Computed values

W3As2O12 [P21/c] | HSE06 | net spin moment 0.00 μB per atom
monoclinic Lu2Si2O7 (lutetium pyrosilicate) [#12] | HSE06, of the electrons alone, at long wavelengths | birefringence 0.055 | RI 1.723; vs experiment: Lu2Si2O7 (C2/m): refractive index 1.74 (Ce-doped)